DFT results

| compound | space group | case | functional | remark | result |
|---|---|---|---|---|---|
| tetragonal KNaMg2F6 | P4/mmm | Cs-on-K substitution (Cs_K), 1 out of 4 | DFT-PBEsol | - | unit cell dimension a 3.977 Å; lattice parameter c 7.948 Å; avg. dopant–NN distance (12 neighbors) 2.913 Å; relative change in mean atomic volume 2.010 % |
| Zn3SeTe2 | P3m1 | - | DFT-PBEsol | - | unit cell dimension a 4.194 Å; lattice parameter c 20.50 Å |
| In2ScAlO4 | P-3m1 | - | HSE03 | - | calculated energy of the lowest unoccupied state relative to the highest occupied state 0.000 eV |
| ordered GeS0.5Se0.5 | - | neutral S-on-Se antisite defect (S_Se) in a sheet, 36-atom supercell, referenced to the pure elements | PET-OMat-S (machine-learned potential) | doubtful: it relaxed to a cell whose proportions differ from the given one's by over 8% | defect formation enthalpy ΔHf -0.1 eV |
| tetragonal Au8PbGe3 | P-4m2 | - | DFT-r2SCAN | - | average volume per atom 20 A^3/atom |
| orthorhombic PtPdSi2 (100) | Pmn2_1 | film 5.3 angstroms in thickness | DFT-PBE | doubtful: it includes the strain energy of another functional's geometry | surface formation energy 1.5 J/m² |
| lautite (CuAsS) | - | (010)-oriented surface, film 7.7 angstroms in thickness | DFT (LDA) | - | E_vac − EF 5.1 eV |
| tetragonal NaC (110) | I4_1/acd | film 7.1 angstroms in thickness | DFT-PBEsol | - | conduction band minimum below the vacuum level 1.6 eV |
| stage-1 LiC6 (10-10) | - | film 3.7 angstroms in thickness | DFT-r2SCAN | - | E_vac − EF 6.4 eV |
| tetragonal Cs2PdI6 (100) | I4/mmm | film 13.8 angstroms in thickness | PET-MAD-S 1.6 (machine-learned potential) | - | surface formation energy 0.1 J/m² |
| CdZn5S3Se3 | P3m1 | - | DFT-PBEsol | doubtful | static dielectric constant 10 |
| monoclinic ordered Sn0.5Ge0.125Si0.375 | Pm | - | DFT-PBE | - | unit cell dimension a 7.460 Å; lattice constant b 4.288 Å; lattice parameter c 7.520 Å; angle between the a and c axes of the conventional cell 109.5 deg |
| monoclinic Ge5Si | P2_1 | B-on-Si substitution (B_Si), 1 out of 4 | DFT-PBEsol | doubtful | substitution energy 0.9 eV |
| monoclinic ordered CoGe0.5Si0.5 (100) | P2_1 | film 4.5 angstroms in thickness | CHGNet 0.3.0 (machine-learned potential) | - | surface formation energy 0.9 J/m² |
| cubic Sr2VReO6 | Fm-3m | - | DFT-PBEsol | - | unit cell dimension a 7.748 Å |
| monoclinic ordered As2S1.5Se1.5 | Cm | isolated sheet, thickness of 3 layers | PBEsol+D3(BJ) | doubtful | conduction band minimum below the vacuum level 4.4 eV |
| orthorhombic WRuO4 (100) | Cmmm | film 10.1 angstroms in thickness | DFT-PBEsol | - | density of states N(E) averaged over approximately EF ± 0.2 eV 0.613 states/eV per atom |
| monoclinic ordered WS1.5Se0.5 | Cm | isolated sheet, thickness of 2 layers | DFT-PBEsol | doubtful | conduction band minimum below the vacuum level 3.7 eV |
| monoclinic Al8Te2Se3S3 | Cm | isolated sheet, layer number N = 1 | DFT (LDA) | doubtful | ionization energy 5.5 eV |
| CdI2-type MgCl2 | - | isolated sheet, thickness of 2 layers | r2SCAN+D3(BJ) | - | ionization energy 8.6 eV |
| orthorhombic CrW3C2N2 | Fmm2 | neutral vacant W site (Va_W) (next to 4 C and 2 N), biaxially strained by -2.4% in the (001) plane (ordered-cell indices), supercell of 24 atoms | DFT-HSE06 | - | total magnetization of the cell 2.274 μB; largest atomic spin magnetic moment 1.627 μB |
| trigonal ordered Sn0.25Si0.25Ge0.5 | P3m1 | Sb-on-Sn substitution (Sb_Sn), +2% (0001) epitaxial strain, dopant fraction 1/9 | DFT-r2SCAN | doubtful | density of states N(E) averaged over approximately EF ± 0.4 eV 0.121 states/eV per atom |
| tetragonal Sr2HfSnO6 | I4/m | Al-on-Sn substitution (Al_Sn), 1 out of 4 | DFT-PBEsol | doubtful | substitution energy -1.1 eV |
| Pd6Au3In2Bi | Fmmm | Cd substituting for Au (next to 4 Bi and 8 Pd), 1 in 6 | DFT-PBEsol | - | unit cell dimension a 6.059 Å; lattice constant b 6.064 Å; lattice parameter c 22.12 Å; avg. dopant–NN distance (12 neighbors) 2.939 Å; relative change in mean atomic volume 0.745 % |
| monoclinic Pb4Sn2SeSTe4 | Cm | - | DFT-r2SCAN | - | calculated bandgap 0.7 eV |
| orthorhombic ZrTiV2Si8 | C222 | - | PET-OMAD-S (machine-learned potential) | - | average volume per atom 14 A^3/atom |
| orthorhombic WMo2ReS8 | Pmm2 | neutral vacant S site (Va_S) (next to 1 Mo and 2 W), calculated in a cell of 24 atoms | r2SCAN+D3(BJ) | - | mean radial shift ⟨Δr⟩ of the defect's first neighbours (negative if inward) -0.030 Å; max. displacement of host atoms 0.106 Å |
| cubic ZrN (110) | - | film 9.7 angstroms in thickness | PW91 | doubtful: it includes the strain energy of another functional's geometry | surface formation energy 2.5 J/m² |
| Heusler AuAgZn2 | - | neutral vacant Zn site (Va_Zn), 32-atom supercell, referenced to the pure elements | BLYP | doubtful: it includes the strain energy of another functional's geometry | defect formation enthalpy ΔHf -0.1 eV |
| O1-NiO2 | P-3m1 | sheet, 3 layers | PET-OMat-S+D3(BJ) (machine-learned potential) | - | cleaving energy 0.5 J/m² |
| α-cristobalite-like CO2 | P41212 | (100) surface, 4.0 Å film | DFT-r2SCAN | - | surface formation energy -0.7 J/m² |
| Bi4Sb2Te9 | C2/m | sheet, 1 layer | PET-OMAD-S+D3(BJ) (machine-learned potential) | - | ΔEf 0.0 eV/atom |